Computed values

At the LAK level, YCoOsGe2 (space group I-4m2) shows a density of states within about 0.2 eV of the Fermi level of 0.397 states/eV per atom.

At the RPA@r2SCAN level, Mo4SiC2P (space group P-6m2) shows a formation energy of -0.1 eV/atom.

According to hybrid DFT (HSE06), In2PbZnCl6 (space group R-3) has a calculated smallest direct gap of 3.458 eV.

At the PET-OMat-S (machine-learned potential) level, LiTiSe2 (space group R-3m) shows a volume of 19 Å³/atom.

At the PET-OMAD-S (machine-learned potential) level, C15b MgLaNi4 (+3% equibiaxial strain in (001)) shows an energy relative to the unstrained cell of 11.38 meV/atom and a mean in-plane stress, positive in tension of 4.035 GPa.

According to optB88-vdW, Ag5Li3 (space group P4/mmm) has a density of states within about 0.2 eV of the Fermi level of 0.344 states/eV per atom.

At the hybrid DFT (HSE06) level, D03 Fe3Al (uniaxially strained by -1.2% along [111]) shows a calculated band gap of 0.0 eV. Experiment gives unstrained Fe3Al (Fm-3m) a band gap of 0 eV (metallic, no gap).

According to PET-OMat-S (machine-learned potential), CaPdGa4 (space group Cmcm) has a formation energy of -0.5 eV/atom.

According to DFT (PBEsol), NaLi2Rh3S6 (space group R-3) has a formation energy of -0.9 eV/atom.

According to rev-vdW-DF2, CdCuMg2O4 (space group Pmm2) has a volume of 12 Å³/atom.

According to PBEsol+DMFT, Co5Ag3 (space group Pmm2) has a largest lasting moment of a d shell in the paramagnet of 1.555 μB, a largest instantaneous moment of a d shell of 1.820 μB and a mass enhancement of the quasiparticles of 4.547.

According to DFT (r2SCAN), Ni2GaSnAl (space group Cm) has a density of 7.440 g/cm³ and a mean distance to the nearest neighbour of 2.448 Å.

At the rev-vdW-DF2 level, ZrSn2PtS8 (space group P3m1) shows a hole mass (harmonic mean over directions) of 1.724 m_e.

According to ωB97X, CdCN2 (space group R-3m) (-1.6% equibiaxial strain in (0001)) has a calculated band gap of 8.4 eV.

According to PBEsol+D3, BaAgPS4 (space group I-4) (remark: doubtful: it relaxed to a cell whose proportions differ from the given one's by over 8%) has a formation energy of -0.9 eV/atom.

According to DFT (r2SCAN), Ta4W5 (space group P-3m1) has a density of states within about 0.2 eV of the Fermi level of 0.655 states/eV per atom.